compound, symmetry, system, theory, remark, result
Al(N(CH3)2)2Cl on Al-terminated RuAl(100), -, -, r2SCAN+rVV10//rev-vdW-DF2, the same calculation in rev-vdW-DF2 missed its lab check on binding energies, harmonic free energy of adsorption at 10 Pa (200 °C) -1.74 eV; harmonic free energy of adsorption at 10 Pa (300 °C) -1.42 eV; harmonic free energy of adsorption at 10 Pa (400 °C) -1.09 eV
amorphous Al2O3 with 7.2 F atoms/nm², -, "Cl atom (in Cl3Hf; bonded to Hf; Cl-Hf 2.33 Å) of reacted HfCl4 (split into Cl3Hf (on F and O) and Cl (on Al)), coverage 0.90 per nm²", HSE06 ΔSCF on r2SCAN+rVV10 geometries, "not checked against measurements; one small patch, and a learned potential made the glass; the surface is metastable, as it has a lower form; other products may be lower", core-level Cl 2p3/2 binding-energy shift (relative to Cl bonded to Hf in gaseous HfCl4) -0.80 eV
F at the Σ11 (113)[1-10] symmetric tilt grain boundary in fcc Ir, -, 1.17 solute atoms per nm², r2SCAN, this method missed its lab check, segregation energy from its most stable site in bulk Ir (negative if bound) (most stable site) -1.23 eV
Os, P63/mmc, Ag substituting for Os at the I2 intrinsic stacking fault on (0001), r2SCAN, not checked against measurements; the reference site may not be converged, "segregation energy (on the site nearest the fault plane, negative if bound) -0.794 eV"
an antiparallel bilayer of SnSe2 with its upper layer shifted 1/6 of the cell's long diagonal from AbC CbA stacking, -, "under a vertical pressure of 8 GPa, sites lettered from the bottom, anions in capitals, AbC AcB is at 1/3", r2SCAN+rVV10, not checked against measurements, energy (enthalpy) relative to AbC AcB stacking 309.77 meV per unit cell; interlayer spacing between the facing atomic planes 2.740 Å; electrostatic potential step (vacuum above minus below) 67.1 mV
gas-phase dissociative ionization e⁻ + c-C2H4O → C2H3O (SMILES [CH]1CO1) + H⁺ + 2 e⁻, -, parent molecule: ethylene oxide, CCSD(T)//ωB97X-D3(BJ), -, thermochemical threshold energy at 0 K 18.02 eV
bixbyite In2O3, Ia-3, Na in an interstitial position, r2SCAN with HSE06 band edges, a lower state may be missing, highest stable charge 1 e; lowest stable charge 0.00 e
aqueous-phase [CrF(H2O)5]+, -, "octahedral, quintet", B3LYP-D4/C-PCM with 12 explicit outer waters, -, mean bond length from Cr to F 1.978 Å; mean bond length from Cr to water 2.283 Å; number of hydrogen bonds donated to the outer waters 10; number of hydrogen bonds accepted from the outer waters 6
H2O adsorbed on bare β-Mo2N(001), -, "coverage 0.69 per nm², intact", RPBE, "the same calculation in r2SCAN+rVV10 missed its lab check; the surface is metastable, as it has a lower form", adsorption energy (negative if bound) -0.35 eV
the gas-phase addition RuO4 + NH3 → RuO2(NH2O)(OH), -, -, transition-state theory with Eckart tunneling on ωB97M-V//ωB97X-D3(BJ), "not checked against measurements; part of the path wasn't followed, so the barrier may be higher; may be far slower at low pressure", "log10 of the reaction probability per collision (100 °C, high-pressure limit) -14.6; log10 of the reaction probability per collision (200 °C, high-pressure limit) -12.3; log10 of the reaction probability per collision (300 °C, high-pressure limit) -10.8; log10 of the reaction probability per collision (400 °C, high-pressure limit) -9.7"
Al3Sc(111)/N-terminated TiN(111) coincidence interface with an interstitial C atom, -, "one solute atom per 0.87 nm², matched at 1:4 surface cells, rotated by 0°, TiN strained by -3.4% and -3.4%", PBEsol, "not checked against measurements; an idealized interface, with no sites tried inside the TiN", segregation energy from an interstitial site in bulk Al3Sc (negative if bound) (most stable site) 0.11 eV
bare W(110), -, "reaction HfCp(NMe2)3 → C11H22HfN3* + H* (by C-H scission; HfCp(NMe2)3 = (cyclopentadienyl)tris(dimethylamido)hafnium) at a full inhibitor layer of butanal (bound by butanal → C4H7O* + ½ H2; 4.0 per nm²), less one molecule per cell,, 1.48 nm² cell", r2SCAN+rVV10, -, reacting C-H distance at the transition state 1.21 Å; reacting H-W distance at the transition state 1.95 Å; reacting C-W distance at the transition state 2.33 Å
an intermediate of the gas-phase ligand exchange RuCp2 + Al(CH3)3 → Ru(CH3)Cp + Al(CH3)2Cp, -, "singlet, with both the old and the new bonds", r2SCAN-D4//ωB97X-D3(BJ), not checked against measurements, enthalpy at 298 K relative to the separated reactants 112.6 kJ/mol
adsorbate-free Mo (110) facet, -, "surface Mo atom (bonded to H and 10 Mo; level with the adsorbate-free surface's top heavy atom; one of 6 alike) beside reacted GeH4 (split into GeH (on Mo) and 3 × H (on Mo)), coverage 0.89 per nm²", RPBE ΔSCF on r2SCAN+rVV10 geometries, "its lab check passed, but had no case like this; other products may be lower", "core-level Mo 3d5/2 binding energy (from the Fermi level, calibrated to one measured line) 227.71 eV; core-level Mo 3d5/2 binding-energy shift (relative to the substrate's own line) -0.19 eV"
aqueous [Ga(NH3)3(H2O)3]³⁺, -, "octahedral, singlet", ωB97M-V/SMD//B3LYP-D4 with no outer waters, -, Wiberg bond order from Ga to ammonia 0.47; Wiberg bond order from Ga to water 0.36
amorphous In-Ga oxide (In:Ga = 3:1), -, "O atom (bonded to 4 In; 3.50 Å from the defect) at an O vacancy (charge 0; the missing O was bonded to 2 In and 1 Ga; nearest metals Ga at 1.6 Å, In at 2.2 Å, In at 2.6 Å, Ga at 3.0 Å and In at 3.6 Å)", LAK on r2SCAN geometries, such values missed their lab check; a learned potential made the glass, quadrupole coupling C_Q of ¹⁷O -2.03 MHz
a-HfO2/a-SiO2 stack, -, Si atom (bonded to 4 O at 1.57 to 1.65 Å; 3.3 Å from the defect's centre; 0.8 Å into the amorphous SiO2 from the interface) at interstitial H (charge -1; 0.5 Å into the amorphous SiO2 from the interface) in a stack, PBEsol ΔSCF on HSE06 geometries, atoms' shifts narrowly missed their lab check; one small model of the interface; includes a wider rearrangement of the stack; the frozen core made Si's shifts 12% too large in test molecules, core-level Si 2p binding-energy shift (relative to the mean line inside the amorphous SiO2 without the defect) -0.79 eV; initial-state part of the Si 2p shift (relative to the mean line inside the amorphous SiO2 without the defect) -0.38 eV; final-state (screening) part of the Si 2p shift (relative to the mean line inside the amorphous SiO2 without the defect) -0.41 eV
Sr-Sn co-doped wurtzite GaN with 4.17% Sr and 4.17% Sn on the cation sites, -, "stress-free, one quasi-random Ga44Sr2Sn2N48 cell, single domain", r2SCAN+rVV10, -, clamped-ion piezoelectric constant e33 -0.84 C/m²; internal-strain part of the piezoelectric constant e33 1.68 C/m²; clamped-ion elastic constant C33 430 GPa
"methylated a-SiO2 representing SiOCH, with surface densities of 2.8 nm⁻² for Si-CH3 and 1.4 nm⁻² for OH", -, "bis(cyclopentadienyl)ruthenium adsorbed on a full inhibitor layer of butylphosphonic acid (bound by BuPO3H2 + OH* → PC4H10O3* + H2O; 0.7 per nm²), 1.45 nm² cell", optB88-vdW//r2SCAN+rVV10, not checked against measurements; one patch of a glass that a learned potential made; the slab may have a lower form, molecular adsorption energy (negative if bound) -0.93 eV
bare (111) face of copper, -, "reaction SiMe3(NMe2) → C5H14NSi* + H* (by C-H scission; SiMe3(NMe2) = (dimethylamino)trimethylsilane), 0.88 nm² cell, gas at 10 Pa", transition-state theory on r2SCAN+rVV10, this method missed its lab check on sticking probabilities; assumes that the H is carried off, "log10 of the net rate per site in s⁻¹, ignoring competing reactions (150 °C) -0.2; log10 of the net rate per site in s⁻¹, ignoring competing reactions (250 °C) -0.3; log10 of the net rate per site in s⁻¹, ignoring competing reactions (350 °C) -0.3; log10 of the net rate per site in s⁻¹, ignoring competing reactions (450 °C) -0.3"
fluorine interstitial (F_i) in amorphous In-Zn oxide with In:Zn = 1:2, -, "Fermi level at the conduction band minimum, against ½F2", HSE06, a learned potential made the glass; not checked against measurements, standard deviation over sites of the formation energy (charge -1) 0.23 eV
hydroxylated bixbyite Y2O3(111) slab with 3.1 OH_br per nm² plus 0.5 adsorbed HF per nm², -, 1.94 nm² cell, rev-vdW-DF2//r2SCAN+rVV10, -, shift of the vacuum level from the unmodified surface (against the potential deep in the slab) 0.05 eV
"amorphous mixed oxide of indium, gallium and zinc in the atomic proportions 1:1:2", -, "Zn atom (bonded to 4 O at 1.90 to 2.10 Å), defect-free, quenched sample 1", r2SCAN, such values missed their lab check; a learned potential made the glass, quadrupole coupling C_Q of ⁶⁷Zn 21.9 MHz; field-gradient asymmetry η 0.66
a-InGaZnO4 at a low density of 5.24 g/cm³, -, "O atom (bonded to 2 Ga and 1 Zn; 3.77 Å from the defect) at interstitial H (charge -1; as a hydroxyl; nearest metals Ga at 2.4 Å, Zn at 2.5 Å, Ga at 2.6 Å, Zn at 2.6 Å and Zn at 3.0 Å)", r2SCAN, "not checked against measurements; a learned potential made the glass; metals trap two of the electrons, and in HSE06 such forms are almost never as stable as charge +1; includes a lasting rearrangement of the glass; without the cell's charged background, about 0.2 eV higher per unit of positive charge; with the core hole its sign may differ", initial-state O 1s binding-energy shift (relative to its element's mean in the defect-free film) -0.02 eV; initial-state O 1s binding-energy shift (relative to the same atom without the defect) 0.24 eV
CoCl2(10-14), -, "reaction Co(PEt3)* + PEt3(g) → Co(PEt3)2* at a top Co atom (originally bonded to 5 Cl), 1.49 nm² cell", RPBE//r2SCAN+rVV10, not checked against measurements; another spin state is close in energy; crowded by its periodic images, reaction energy of the ligand's uptake 0.19 eV
gas-phase reaction ZrBr(NMe2)3 → Zr(NMe2)3 + Br, -, -, a collision-limit estimate on ωB97M(2)//PBE0-D3(BJ), not checked against measurements, log10 of an upper bound on the high-pressure rate constant in s⁻¹ (200 °C) -34.7; log10 of an upper bound on the high-pressure rate constant in s⁻¹ (300 °C) -25.6; log10 of an upper bound on the high-pressure rate constant in s⁻¹ (400 °C) -19.3
single Sb atom on free-standing ML 1T-SnS2 with a top-bottom S vacancy pair at the shortest possible separation, -, -, rev-vdW-DF2 on r2SCAN+rVV10 geometries, the same calculation in r2SCAN+rVV10 missed its lab check, "binding energy (at its deepest site, against the free atom, positive if bound) 2.49 eV; energy relative to the free atom (at the transition state for passing through) -0.54 eV; energy relative to an adatom on the pristine sheet (at its deepest site) -1.15 eV; energy relative to an adatom on the pristine sheet (at the transition state for passing through) 0.80 eV"
gas-phase ion-pair formation e⁻ + disilazane → SiH3NH⁺ (rearranged) + SiH3⁻ + e⁻, -, -, r2SCAN-D4//ωB97X-D3(BJ), not checked against measurements, thermochemical threshold energy at 0 K 9.04 eV
amorphous HfO2 with 6.7 OH per nm², -, "full inhibitor layer of methanesulfonic acid (bound by MeSO3H + OH* → CH3SO3* + H2O), 1.19 nm² cell, 4.2 molecules per nm²", r2SCAN+rVV10, one patch of a glass that a learned potential made, diameter of the widest opening once the most weakly held molecule is removed 3.2 Å; fraction of the surface covered by the molecules' van der Waals spheres 0.82; diameter of the widest opening 2.7 Å; mean height of the molecules' top atoms above the surface 2.7 Å
the aqueous cleavage of the Al-N bond of [Al(OH)3-NH2]⁻ (a cluster model of AlN in an alkali) by HF with H3O⁺, -, "3 further explicit waters, etchant at 1 mol/L, its parts already together, a path on which the metal first binds the new group", B3LYP-D4/C-PCM, "this method missed its lab check; the metal has fewer neighbors than in many solids, so may react far more easily than its film; the metal may hold too few waters; ωB97M-V's barriers on metals are below measured ones", Gibbs energy rise at 25 °C (between the two points that set ωB97M-V's barrier) 24.7 kJ/mol
neutral Se atom interacting with a neutral La atom in vacuum, -, "lowest electronic state found, head-on collision, by centre-of-mass energy", scalar-relativistic Hartree-Fock, not checked against measurements, distance of closest approach (at 1000 eV) 0.685 Å; distance of closest approach (at 3000 eV) 0.4817 Å
extra Ga atom in FSG dielectric (SiOF) (7% F), -, "charge +1, mean over cells' lowest sites", r2SCAN, this method missed its lab check; the glass is a bond-switching model, distance from Ga to its nearest atom 2.54 Å